{"compound": "Ag₃C", "space_group": "P6₃22", "method": "DFT-HSE06", "remark": "doubtful: it includes the strain energy of another functional's geometry", "formation energy from the elements [eV atom⁻¹]": 1.10}
{"compound": "LaSnAgN", "space_group": "Cmcm", "method": "DFT-r2SCAN", "formation energy from the elements [eV atom⁻¹]": -0.25}
{"compound": "TaMnIrNi", "space_group": "Pmmm", "method": "OFR2", "remark": "doubtful: it includes the strain energy of another functional's geometry", "formation energy from the elements [eV atom⁻¹]": -0.39}
{"compound": "copper aluminum disulfide", "space_group": "P4₂/m", "method": "PBEsol+D3", "remark": "doubtful: it includes the strain energy of another functional's geometry", "formation energy from the elements [eV atom⁻¹]": -0.67}
{"compound": "AgAlSTe", "space_group": "I2₁2₁2₁", "method": "DFT (LDA)", "remark": "doubtful: it includes the strain energy of another functional's geometry", "formation energy from the elements [eV atom⁻¹]": -0.52}
{"compound": "GaSb₃S₂Se₂Te₂", "space_group": "Cm", "method": "rev-vdW-DF2", "formation energy from the elements [eV atom⁻¹]": -0.28}
{"compound": "Y₂MnZn₄Ga₃", "space_group": "P4̄m2", "method": "PET-OMat-S (machine-learned potential)", "formation energy from the elements [eV atom⁻¹]": -0.35}
{"compound": "Pb₃Si₃C₈", "space_group": "R3m", "method": "MACE-MPA-0 (machine-learned potential)", "remark": "doubtful: it relaxed to a cell whose proportions differ from the given one's by over 8%", "formation energy from the elements [eV atom⁻¹]": 0.96}
{"compound": "Mn₃Al₃SiGe₂", "space_group": "Aem2", "method": "DFT-r2SCAN", "formation energy from the elements [eV atom⁻¹]": -0.13}
{"compound": "Zn2Cd2SSe3", "space_group": "P-421m", "method": "DFT-PBEsol", "formation energy from the elements [eV atom⁻¹]": -0.63}
{"compound": "InWN₃", "space_group": "Pmc2₁", "method": "WC", "remark": "doubtful: it includes the strain energy of another functional's geometry", "formation energy from the elements [eV atom⁻¹]": -0.24}
{"compound": "Ca5In4Sn", "space_group": "P4/mmm", "method": "DFT-r2SCAN", "formation energy from the elements [eV atom⁻¹]": -0.59}
{"compound": "Ge₃SeSTe", "space_group": "C2/c", "method": "DFT-PBEsol", "formation energy from the elements [eV atom⁻¹]": -0.15}
{"compound": "Ti₅N₄", "space_group": "R3̄m", "method": "DFT-r2SCAN", "formation energy from the elements [eV atom⁻¹]": -1.78}
{"compound": "MgTl2Se4", "space_group": "P-42m", "method": "MS-B86bl", "formation energy from the elements [eV atom⁻¹]": -0.45}
{"compound": "PdPtSe₄", "space_group": "Pca2₁", "method": "r²SCAN-L", "remark": "doubtful: it includes the strain energy of another functional's geometry", "formation energy from the elements [eV atom⁻¹]": -0.21}
{"compound": "Sc₂IrCo", "space_group": "P4/mmm", "method": "DFT (LDA)", "formation energy from the elements [eV atom⁻¹]": -0.73}
{"compound": "C3Cl3BrN2S3", "space_group": "P21/m", "method": "DFT (LDA)", "remark": "doubtful: it includes the strain energy of another functional's geometry", "formation energy from the elements [eV atom⁻¹]": 0.04}
{"compound": "Dy₄SnSiS₂", "space_group": "I4̄m2", "method": "SevenNet-0 (machine-learned potential)", "formation energy from the elements [eV atom⁻¹]": -1.36}
{"compound": "ordered ScP₀.₂As₀.₈", "space_group": "Immm", "method": "DFT-PBEsol", "formation energy from the elements [eV atom⁻¹]": -1.43}
{"compound": "neptunium trichloride", "space_group": "P6₃/m", "method": "DFT-PBEsol", "formation energy from the elements [eV atom⁻¹]": -1.71, "experiment": "formation enthalpy = -896.8 kJ/mol (single crystal, 298 K)"}
{"compound": "CrMoMn2Rh12", "space_group": "I4/mmm", "method": "DFT-r2SCAN", "formation energy from the elements [eV atom⁻¹]": -0.22}
{"compound": "Sc₂SbSe", "space_group": "R3̄m", "method": "PET-OMat-S (machine-learned potential)", "formation energy from the elements [eV atom⁻¹]": -1.25}
{"compound": "Rb₂PbSe₂", "space_group": "Ibam", "method": "DFT-PBEsol", "formation energy from the elements [eV atom⁻¹]": -0.84}